First-principles data

compound & space group & case & method & remark & result \\
\hline
SiS (silicon monosulfide) & - & neutral Si-site vacancy ($\mathrm{V_{Si}}$) in a sheet, 48-atom cell, Si-rich & PBEsol & - & formation energy 1.33 eV \\
TiNb & Pm-3m & (110) surface, 13.7 Å film & LDA & doubtful: it includes the strain energy of another functional's geometry & surface energy per unit area 2.24 J/m^2 \\
Ba$_3$ZrTi$_2$O$_9$ & P$\bar{3}$m1 & neutral antisite Zr on the Ba sublattice ($\mathrm{Zr_{Ba}}$) (site 2 of 2), 30-atom cell & DSH & doubtful: the cell's symmetry or starting geometry may have kept it from a lower structure & theoretical largest spacing between adjacent energy levels near the Fermi level 2.764 eV; total magnetization of the cell 2 μB; largest single-site spin moment (m$_{max}$) 0.983 μB \\
BaMg$_4$Pd & Pmma & neutral Ba-site vacancy ($\mathrm{V_{Ba}}$), 24-atom cell, from the pure elements & PBEsol & - & formation energy 2.07 eV \\
TiRuIr$_2$O$_8$ & Imm2 & - & HSE06 & - & theoretical band gap 0.00 eV \\
Sr$_3$Cu$_4$As$_4$ & P$\bar{3}$m1 & neutral Sr-site vacancy ($\mathrm{V_{Sr}}$) (site 2 of 2), 33-atom cell, from the pure elements & r²SCAN & - & formation energy 3.98 eV \\
Ga$_3$Al$_2$P$_2$Sb$_3$ & Cm & neutral antisite Ga on the Al sublattice ($\mathrm{Ga_{Al}}$) (next to 3 P and 1 Sb), 30-atom cell & SCAN & - & theoretical largest spacing between adjacent energy levels near the Fermi level 0.680 eV; theoretical HOMO-LUMO gap 0.680 eV \\
Ti4VGa5 & P4/mmm & (110) surface, 3.9 Å film & HSE06 & doubtful: it includes the strain energy of another functional's geometry & surface energy per unit area 1.36 J/m^2 \\
Mg$_2$La$_3$In & C2/m & substitutional Ge on the In site ($\mathrm{Ge_{In}}$), 1 in 4 & r²SCAN+SOC & - & density of states N(E) averaged over approximately E$_F$ ± 0.4 eV 0.862 states/eV per atom \\
Y$_2$CoNiB$_2$N$_2$ & P$\bar{4}$m2 & - & HSE12s & - & density of states N(E) averaged over approximately E$_F$ ± 0.4 eV 0.273 states/eV per atom \\
Co$_6$Cu & C2/m & - & PBEsol & - & cell parameter a 8.168 angstrom; cell parameter along the b axis 2.459 angstrom; cell parameter along the c axis 7.381 angstrom \\
Mg$_4$IrPtSn$_2$ & P$\bar{6}$m2 & - & PBEsol+SOC & - & density of states N(E) averaged over approximately E$_F$ ± 0.4 eV 0.220 states/eV per atom \\
CaCu$_2$O$_3$ & Pmmn & substitutional La on the Ca site ($\mathrm{La_{Ca}}$), 1 in 8 & HSE06 & doubtful: it includes the strain energy of another functional's geometry & ΔE$_{sub}$ -1.73 eV \\
Mg2MnIBr5 & Cm & - & HSE06 & - & largest single-site spin moment (m$_{max}$) 4.556 μB \\
HfZr$_2$N & Immm & (100) slab, 9.9 Å film & r²SCAN & - & avg. NN distance r$_{NN}$ 2.195 angstrom; slab thickness between the outermost nuclei 8.616 angstrom; shortest nearest-neighbor distance 2.161 angstrom \\
Ba2PdO3 & Immm & (001) surface, 6.6 Å film & LDA & - & electron work function 2.62 eV \\